Au1 Br3 Fr4 (Cmmm, no. 65) was studied in TASK, where its photon energy at which the absorption coefficient reaches 10 μm⁻¹ equals 5.433 eV, its reflectivity R(λ = 589 nm) equals 5.449 %, its n(589 nm) equals 1.609, its optical extinction coefficient at a wavelength of 589 nm equals 0.000, its n(193 nm) equals 1.486 and its optical extinction coefficient at a wavelength of 193 nm equals 0.784.
Within HSE06, ordered Mg0.375Hg0.625S (R3m, no. 160) (at 2 GPa) is found to have an average volume per atom of 24 Å3/atom.
Within HSE06+D3(BJ), S2 Se2 Sn2 Te2 Ti1 (C2/m, no. 12) (-2% biaxial strain in the (100) plane) is found to have a calculated band-gap energy of 0.0 eV.
Within MACE-MPA-0 (machine-learned potential), Ti7Ni (I4/mmm) (remark: without LO-TO splitting) is found to have a top zone-centre optical mode of 229 cm-1.